DFT results

formula & symmetry & case & method & remark & result \\
\hline
wurtzite zinc(II) oxide & P6$_3$mc & In substitutional on Zn paired with a Sn substitutional on Zn (InZn–SnZn), charge state +1 & DFT-r2SCAN & such values missed their lab check, which had only other elements & initial-state Zn 2p binding-energy shift from the perfect crystal (one atom 2.8 Å from the defect's centre) 0.69 eV; initial-state Zn 2p binding-energy shift from the perfect crystal (one atom 2.9 Å from the defect's centre) 0.72 eV; initial-state Zn 2p binding-energy shift from the perfect crystal (one atom 3.6 Å from the defect's centre) 0.44 eV; initial-state Zn 2p binding-energy shift from the perfect crystal (one atom 3.7 Å from the defect's centre) 0.54 eV; initial-state Zn 2p binding-energy shift from the perfect crystal (one atom 4.3 Å from the defect's centre) 0.44 eV \\
isolated neutral Mg–K atom pair & - & energetically most favorable electronic state identified & scalar-relativistic r²SCAN & - & energy of the next electron configuration found above the lowest (1.2 Å apart) 0.37 eV; energy of the next electron configuration found above the lowest (1.3 Å apart) 0.39 eV; energy of the next electron configuration found above the lowest (1.4 Å apart) 0.42 eV; energy of the next electron configuration found above the lowest (1.5 Å apart) 0.45 eV; energy of the next electron configuration found above the lowest (1.6 Å apart) 0.46 eV; energy of the next electron configuration found above the lowest (1.8 Å apart) 0.42 eV \\
amorphous SiO2 with 4.1 OH per nm² & - & tetrakis(dimethylamido)hafnium adsorbed on a full inhibitor layer of bis(dimethylamino)dimethylsilane (bound by SiMe2(NMe2)2 + H* → SiC4H12N* + C2H7N; 2.1 per nm²), 1.45 nm² cell & ωB97M-V//r²SCAN+rVV10 & not checked against measurements; one patch of a glass that a learned potential made; the slab has a lower form & molecular adsorption energy (negative if bound) -0.85 eV \\
aqueous [In(CN)(H2O)6]²⁺ & - & pentagonal bipyramidal, singlet, ligand bound by 1 C; ligand, in any protonation state: cyanide & B3LYP-D4/C-PCM with 12 explicit outer waters & - & mean bond length from In to the ligand's C 2.204 Å; mean bond length from In to water 2.308 Å; number of hydrogen bonds donated to the outer waters 10; number of hydrogen bonds accepted from the outer waters 2 \\
perovskite cell of 4 SrTiO$_3$ units with 1 of its strontium atoms replaced by barium & - & (001) film at +1% biaxial strain, space group Pmm2 & DD-PBE0 on r²SCAN+rVV10 geometries & not checked against measurements; for one orientation of the dopants & theoretical band gap 3.54 eV \\
amorphous HfO$_2$ with a starting OH coverage of 6.7 nm⁻² and an adsorbed HF loading of 1.7 nm⁻² & - & removal of one surface atom as H2O(g), surface area of 1.20 nm² per cell & RPBE//r²SCAN+rVV10 & not checked against measurements; a rebuilt layer, which a real surface needn't reach; an upper bound; one patch of a glass that a learned potential made & removal energy (at the easiest site found, with any ligands taken from the surface) 0.96 eV \\
amorphous In-Ga-Zn oxide (In:Ga:Zn = 2:1:2) & - & O atom (bonded to 2 In and 2 Zn; 2.79 Å from the defect) at interstitial H (charge +1; as a hydroxyl; nearest metals Zn at 2.5 Å, Zn at 2.6 Å, In at 2.8 Å, Zn at 2.9 Å and Zn at 3.0 Å) & HSE06 on r²SCAN geometries & such values missed their lab check; a learned potential made the glass & quadrupole coupling C_Q of ¹⁷O 1.54 MHz \\
ferroelectric LiNbO3 & R3c & Ti on Li's site, with the pure elements as reservoirs & rev-vdW-DF2 with HSE06 band edges & not checked against measurements & formation energy with Fermi level in mid gap -4.23 eV; most stable charge with Fermi level in mid gap 3 e \\